Calculated properties

We ran DFT-r2SCAN on an O atom (bonded to 3 In and 1 Zn; 2.99 Å from the defect) at interstitial H (charge -1; as a hydroxyl; nearest metals In at 2.6 Å, In at 2.6 Å, In at 2.8 Å, In at 2.9 Å and Zn at 2.9 Å) in amorphous In-Ga-Zn oxide (In:Ga:Zn = 10:1:1) (remark: such values missed their lab check; a learned potential made the glass; metals trap two of the electrons, and in HSE06 such forms are almost never as stable as charge +1; includes a lasting rearrangement of the glass) and found that its ¹⁷O QCC (C_Q) is -2.56 MHz and its asymmetry η_Q of the quadrupole coupling tensor is 0.63.
We ran DFT-r2SCAN on an O atom (bonded to 3 Ga at 1.82 to 1.95 Å) in am-Ga2O3 (defect-free, melt-quenched sample 5) (remark: such values missed their lab check; a learned potential made the glass) and found that its ¹⁷O QCC (C_Q) is 6.53 MHz and its asymmetry η_Q of the quadrupole coupling tensor is 0.30.
When an O atom (bonded to 3 In; 3.06 Å from the defect) at interstitial H (charge +1; as a hydroxyl; nearest metals Zn at 2.4 Å, In at 2.6 Å, In at 2.7 Å, In at 2.8 Å and Zn at 2.8 Å) in In-Zn-O in the amorphous phase (In:Zn at. ratio 5:1) is calculated with LAK on r²SCAN geometries (remark: such values missed their lab check; a learned potential made the glass; the sign means little, as η is near 1), the ¹⁷O QCC (C_Q) is 2.60 MHz.
We ran LAK on r²SCAN geometries on an O atom (bonded to 1 In, 1 Ga and 2 Zn; 2.84 Å from the defect) at an O vacancy (charge 0; the missing O was bonded to 1 Ga and 3 Zn; nearest metals Zn at 1.2 Å, Ga at 1.9 Å, Zn at 2.3 Å, Zn at 2.6 Å and Zn at 3.6 Å) in amorphous In-Ga-Zn oxide (In:Ga:Zn = 2:1:2) (remark: such values missed their lab check; a learned potential made the glass) and found that its ¹⁷O QCC (C_Q) is -2.61 MHz.
When an O atom (bonded to 3 In and 1 Zn; 2.68 Å from the defect) at an O vacancy (charge +2; the missing O was bonded to 4 In; nearest metals In at 2.1 Å, In at 2.3 Å, In at 2.5 Å, In at 2.6 Å and In at 3.3 Å) in In-Zn-O in the amorphous phase (In:Zn at. ratio 2:1) is calculated with HSE06 on r²SCAN geometries (remark: such values missed their lab check; a learned potential made the glass), the ¹⁷O QCC (C_Q) is 4.99 MHz.
When an O atom (of a hydroxyl; neighbours Ga at 1.90 Å (which has 5 O), Zn at 2.02 Å (4 O); H at 0.973 Å; 0.97 Å from the defect) at interstitial H (charge +1; as a hydroxyl; nearest metals Ga at 2.4 Å, Ga at 2.4 Å, Zn at 2.5 Å, Zn at 2.6 Å and Zn at 2.9 Å) in amorphous Ga-Zn oxide (Ga:Zn = 1:1) is calculated with HSE06 on r²SCAN geometries (remark: such values missed their lab check; a learned potential made the glass), the ¹⁷O QCC (C_Q) is -5.61 MHz and the asymmetry η_Q of the quadrupole coupling tensor is 0.88.
We ran HSE06 on r²SCAN geometries on an O atom (bonded to 2 In and 2 Zn; 3.26 Å from the defect) at an O vacancy (charge 0; the missing O was bonded to 3 In and 1 Zn; nearest metals Zn at 1.9 Å, In at 1.9 Å, In at 2.1 Å, In at 2.3 Å and Ga at 3.3 Å) in a-In–Ga–Zn–O with cation ratio In:Ga:Zn = 2:1:3 (remark: such values missed their lab check; a learned potential made the glass) and found that its ¹⁷O QCC (C_Q) is -3.89 MHz.
We ran HSE06 on r²SCAN geometries on an O atom (bonded to 2 In and 1 Ga at 1.86 to 2.22 Å) in a-In–Ga–Zn–O with cation ratio In:Ga:Zn = 2:3:1 (defect-free, melt-quenched sample 4) (remark: such values missed their lab check; a learned potential made the glass) and found that its ¹⁷O QCC (C_Q) is 3.48 MHz.
We ran DFT-r2SCAN on an O atom (bonded to 2 In and 2 Zn; 3.05 Å from the defect) at an O vacancy holding two H (charge +2; as one H on metal and a hydroxyl; the missing O was bonded to 2 In, 1 Ga and 1 Zn; nearest metals In at 2.2 Å, Zn at 2.2 Å, In at 2.3 Å, Ga at 2.3 Å and In at 3.4 Å) in amorphous In-Ga-Zn oxide (In:Ga:Zn = 5:1:3) (remark: such values missed their lab check; a learned potential made the glass) and found that its ¹⁷O QCC (C_Q) is 3.38 MHz and its asymmetry η_Q of the quadrupole coupling tensor is 0.32.
We ran LAK on r²SCAN geometries on an O atom (bonded to 2 In and 2 Zn; 3.41 Å from the defect) at an O vacancy (charge +2; the missing O was bonded to 1 In and 3 Zn; nearest metals Zn at 2.1 Å, Zn at 2.1 Å, In at 2.5 Å, Zn at 2.8 Å and In at 3.3 Å) in In-Zn-O in the amorphous phase (In:Zn at. ratio 1:3) (remark: such values missed their lab check; a learned potential made the glass) and found that its ¹⁷O QCC (C_Q) is 2.44 MHz.
We ran DFT-r2SCAN on an O atom (bonded to 3 In and 1 Ga; 3.30 Å from the defect) at an O vacancy with two H 2.1 and 4.1 Å away (charge +2; as one H on metal and a hydroxyl; the missing O was bonded to 1 In and 2 Ga; the metals nearest to the vacant site are Ga at 2.4 Å, In at 2.5 Å, Ga at 2.6 Å, In at 3.2 Å and In at 3.3 Å) in amorphous In-Ga-Zn oxide (In:Ga:Zn = 3:2:1) (remark: such values missed their lab check; a learned potential made the glass) and found that its ¹⁷O QCC (C_Q) is -2.44 MHz and its asymmetry η_Q of the quadrupole coupling tensor is 0.56.
When an O atom (neighbours Ga at 1.86 Å (which has 4 O), Ga at 1.95 Å (4 O), In at 2.06 Å (6 O); 2.61 Å from the defect) at an O vacancy holding two H (charge 0; as two H on metals; the missing O was bonded to 2 In and 1 Ga; nearest metals Ga at 1.7 Å, In at 2.2 Å, In at 2.2 Å, In at 3.6 Å and Ga at 3.7 Å) in In-Ga-O in the amorphous phase (In:Ga at. ratio 1:1) is calculated with HSE06 on r²SCAN geometries (remark: such values missed their lab check; a learned potential made the glass), the ¹⁷O QCC (C_Q) is 6.16 MHz and the asymmetry η_Q of the quadrupole coupling tensor is 0.15.
We ran LAK on r²SCAN geometries on an O atom (bonded to 1 In and 2 Ga; 3.13 Å from the defect) at an O vacancy holding two H (charge +2; as one H on metal and a hydroxyl; the missing O was bonded to 1 In and 2 Ga; nearest metals Ga at 1.9 Å, Ga at 2.2 Å, In at 2.8 Å, In at 3.4 Å and In at 3.5 Å) in a-In–Ga–Zn–O with cation ratio In:Ga:Zn = 3:1:1 (remark: such values missed their lab check; a learned potential made the glass) and found that its ¹⁷O QCC (C_Q) is 5.28 MHz.
We ran HSE06 on r²SCAN geometries on an O atom (bonded to 3 Ga; 3.31 Å from the defect) at interstitial H (charge -1; as a hydroxyl; nearest metals Ga at 2.3 Å, Ga at 2.5 Å, Ga at 2.5 Å, Zn at 3.0 Å and Zn at 3.5 Å) in Ga-Zn-O in the amorphous phase (Ga:Zn at. ratio 1:2) (remark: such values missed their lab check; a learned potential made the glass; metals trap two of the electrons, and in HSE06 such forms are almost never as stable as charge +1) and found that its ¹⁷O QCC (C_Q) is 6.25 MHz.
When an O atom (bonded to 1 Ga and 2 Zn; 3.31 Å from the defect) at an O vacancy with one H 4.2 Å away (charge -1; as H on metal; the missing O was bonded to 1 Ga and 3 Zn; the metals nearest to the vacant site are Zn at 1.4 Å, Zn at 1.4 Å, Zn at 1.6 Å, Zn at 3.4 Å and Zn at 3.4 Å) in a-In–Ga–Zn–O with cation ratio In:Ga:Zn = 1:3:6 is calculated with HSE06 on r²SCAN geometries (remark: such values missed their lab check; a learned potential made the glass; metals trap two of the electrons, and in HSE06 such forms are almost never as stable as charge +1), the ¹⁷O QCC (C_Q) is 5.52 MHz.
When an O atom (bonded to 2 In and 2 Zn at 1.97 to 2.22 Å) in In-Zn-O in the amorphous phase (In:Zn at. ratio 1:2) (defect-free, melt-quenched sample 4) is calculated with DFT-r2SCAN (remark: such values missed their lab check; a learned potential made the glass), the ¹⁷O QCC (C_Q) is -1.20 MHz and the asymmetry η_Q of the quadrupole coupling tensor is 0.75.
We ran HSE06 on r²SCAN geometries on an O atom (bonded to 4 In at 2.16 to 2.20 Å) in am-In2O3 (defect-free, melt-quenched sample 6) (remark: such values missed their lab check; a learned potential made the glass) and found that its ¹⁷O QCC (C_Q) is 1.17 MHz.
When an O atom (bonded to 4 In; 2.89 Å from the defect) at an O vacancy holding two H (charge +2; as one H on metal and a hydroxyl; the missing O was bonded to 3 In and 1 Zn; nearest metals In at 2.1 Å, In at 2.3 Å, Zn at 2.3 Å, In at 2.6 Å and Ga at 3.3 Å) in amorphous In-Ga-Zn oxide (In:Ga:Zn = 4:1:1) is calculated with DFT-r2SCAN (remark: such values missed their lab check; a learned potential made the glass), the ¹⁷O QCC (C_Q) is -1.61 MHz and the asymmetry η_Q of the quadrupole coupling tensor is 0.70.
We ran DFT-r2SCAN on an O atom (bonded to 1 In, 1 Ga and 1 Zn; to 1 In, 1 Ga and 2 Zn without the defect; 1.99 Å from the defect) at an O vacancy (charge +2; the missing O was bonded to 1 In and 3 Ga; nearest metals Ga at 2.1 Å, Ga at 2.2 Å, Ga at 2.3 Å, In at 2.5 Å and Ga at 3.1 Å) in amorphous In-Ga-Zn oxide (In:Ga:Zn = 1:4:1) (remark: such values missed their lab check; a learned potential made the glass; includes a lasting rearrangement of the glass) and found that its ¹⁷O QCC (C_Q) is 5.23 MHz and its asymmetry η_Q of the quadrupole coupling tensor is 0.42.
We ran DFT-r2SCAN on an O atom (bonded to 1 In and 2 Ga; 3.61 Å from the defect) at interstitial H (charge +1; as a hydroxyl; nearest metals Ga at 2.3 Å, Ga at 2.4 Å, In at 2.8 Å, Ga at 3.0 Å and Ga at 3.0 Å) in amorphous In-Ga oxide (In:Ga = 1:2) (remark: such values missed their lab check; a learned potential made the glass) and found that its ¹⁷O QCC (C_Q) is 5.75 MHz and its asymmetry η_Q of the quadrupole coupling tensor is 0.28.
We ran HSE06 on r²SCAN geometries on an O atom (bonded to 3 Ga; 3.17 Å from the defect) (the lower in coupling of 2 such) at an O vacancy (charge +2; the missing O was bonded to 3 Ga; nearest metals Ga at 1.9 Å, Ga at 2.8 Å, Ga at 2.9 Å, Ga at 3.1 Å and Ga at 3.6 Å) in Ga-Zn-O in the amorphous phase (Ga:Zn at. ratio 5:1) (remark: such values missed their lab check; a learned potential made the glass; includes a lasting rearrangement of the glass) and found that its ¹⁷O QCC (C_Q) is 4.67 MHz.
When an O atom (bonded to 2 In, 1 Ga and 1 Zn; 3.30 Å from the defect) at an O vacancy with one H 3.3 Å away (charge -1; as H on metal; the missing O was bonded to 3 In and 1 Zn; the metals nearest to the vacant site are In at 1.7 Å, In at 2.1 Å, In at 2.5 Å, In at 2.7 Å and Zn at 3.7 Å) in amorphous In-Ga-Zn oxide (In:Ga:Zn = 3:1:2) is calculated with DFT-r2SCAN (remark: such values missed their lab check; a learned potential made the glass; it may ionize in a larger cell; metals trap two of the electrons, and in HSE06 such forms are almost never as stable as charge +1), the ¹⁷O QCC (C_Q) is 3.18 MHz and the asymmetry η_Q of the quadrupole coupling tensor is 0.63.
When an O atom (neighbours Ga at 1.97 Å (which has 4 O), Zn at 1.98 Å (3 O), Zn at 1.99 Å (4 O), Zn at 2.09 Å (3 O); 2.62 Å from the defect) at an O vacancy holding one H (charge +1; as H on metal; the missing O was bonded to 1 Ga and 3 Zn; nearest metals Ga at 1.8 Å, Zn at 2.0 Å, Zn at 2.5 Å, Zn at 2.7 Å and Ga at 3.2 Å) in Ga-Zn-O in the amorphous phase (Ga:Zn at. ratio 1:5) is calculated with LAK on r²SCAN geometries (remark: such values missed their lab check; a learned potential made the glass), the ¹⁷O QCC (C_Q) is 3.07 MHz and the asymmetry η_Q of the quadrupole coupling tensor is 0.55.
We ran LAK on r²SCAN geometries on an O atom (bonded to 2 In and 1 Ga; 3.16 Å from the defect) at interstitial H (charge -1; as a hydroxyl; nearest metals Zn at 2.6 Å, Zn at 2.7 Å, In at 3.0 Å, Ga at 3.5 Å and In at 3.8 Å) in low-density amorphous InGaZnO4 (4.75 g/cm³) (remark: such values missed their lab check; a learned potential made the glass; the structure isn't a minimum in HSE06; metals trap two of the electrons, and in HSE06 such forms are almost never as stable as charge +1; includes a lasting rearrangement of the glass) and found that its ¹⁷O QCC (C_Q) is 4.29 MHz.
We ran HSE06 on r²SCAN geometries on an O atom (neighbours Ga at 2.04 Å (which has 5 O), Zn at 2.06 Å (4 O), In at 2.11 Å (4 O), In at 2.26 Å (6 O); 2.77 Å from the defect) at an O vacancy (charge +2; the missing O was bonded to 1 In, 1 Ga and 1 Zn; nearest metals In at 2.3 Å, Zn at 2.7 Å, Zn at 2.7 Å, Ga at 3.2 Å and Ga at 3.4 Å) in amorphous In-Ga-Zn oxide (In:Ga:Zn = 4:2:3) (remark: such values missed their lab check; a learned potential made the glass; includes a lasting rearrangement of the glass) and found that its ¹⁷O QCC (C_Q) is -3.63 MHz and its asymmetry η_Q of the quadrupole coupling tensor is 0.12.
We ran HSE06 on r²SCAN geometries on an O atom (bonded to 4 Zn; 2.80 Å from the defect) at an O vacancy holding one H (charge -1; as H on metal; the missing O was bonded to 4 Zn; nearest metals Zn at 1.9 Å, Zn at 1.9 Å, Zn at 2.0 Å, Zn at 2.5 Å and In at 3.0 Å) in In-Zn-O in the amorphous phase (In:Zn at. ratio 1:5) (remark: such values missed their lab check; a learned potential made the glass; it may ionize in a larger cell; metals trap two of the electrons, and in HSE06 such forms are almost never as stable as charge +1) and found that its ¹⁷O QCC (C_Q) is 4.50 MHz.
When an O atom (bonded to 2 In and 2 Ga at 1.94 to 2.36 Å) in amorphous In-Ga oxide (In:Ga = 2:1) (defect-free, quenched sample 4) is calculated with DFT-r2SCAN (remark: such values missed their lab check; a learned potential made the glass; the sign means little, as η is near 1), the ¹⁷O QCC (C_Q) is 2.67 MHz and the asymmetry η_Q of the quadrupole coupling tensor is 0.92.
When an O atom (bonded to 2 In, 1 Ga and 1 Zn; 2.79 Å from the defect) at an O vacancy holding one H (charge +1; as H on metal; the missing O was bonded to 2 In, 1 Ga and 1 Zn; nearest metals In at 2.0 Å, Zn at 2.1 Å, In at 2.4 Å, Ga at 3.0 Å and Ga at 3.3 Å) in a-In–Ga–Zn–O with cation ratio In:Ga:Zn = 1:3:2 is calculated with DFT-r2SCAN (remark: such values missed their lab check; a learned potential made the glass), the ¹⁷O QCC (C_Q) is 3.31 MHz and the asymmetry η_Q of the quadrupole coupling tensor is 0.48.
We ran HSE06 on r²SCAN geometries on an O atom (bonded to 4 Zn; 3.41 Å from the defect) at interstitial H (charge +1; as a hydroxyl; nearest metals Zn at 2.3 Å, Zn at 2.3 Å, Zn at 2.6 Å, Zn at 2.9 Å and In at 3.0 Å) in amorphous In-Zn oxide (In:Zn = 1:1) (remark: such values missed their lab check; a learned potential made the glass) and found that its ¹⁷O QCC (C_Q) is 1.98 MHz.
When an O atom (bonded to 2 In and 1 Ga; 2.92 Å from the defect) at an O vacancy holding one H (charge +1; as H on metal; the missing O was bonded to 1 In and 2 Ga; nearest metals Ga at 1.7 Å, Ga at 1.8 Å, In at 2.6 Å, Ga at 3.3 Å and In at 3.7 Å) in In-Ga-O in the amorphous phase (In:Ga at. ratio 1:5) is calculated with DFT-r2SCAN (remark: such values missed their lab check; a learned potential made the glass), the ¹⁷O QCC (C_Q) is 4.82 MHz and the asymmetry η_Q of the quadrupole coupling tensor is 0.58.
When an O atom (bonded to 2 In and 1 Ga at 1.82 to 2.16 Å) in a-In–Ga–Zn–O with cation ratio In:Ga:Zn = 5:1:6 (defect-free, melt-quenched sample 7) is calculated with HSE06 on r²SCAN geometries (remark: such values missed their lab check; a learned potential made the glass), the ¹⁷O QCC (C_Q) is 5.93 MHz.
We ran LAK on r²SCAN geometries on an O atom (bonded to 2 Ga and 1 Zn; 3.02 Å from the defect) at interstitial H (charge +1; as a hydroxyl; nearest metals Ga at 2.4 Å, Ga at 2.5 Å, Zn at 2.5 Å, Ga at 2.6 Å and Ga at 3.4 Å) in amorphous Ga-Zn oxide (Ga:Zn = 2:1) (remark: such values missed their lab check; a learned potential made the glass; includes a lasting rearrangement of the glass) and found that its ¹⁷O QCC (C_Q) is 4.18 MHz.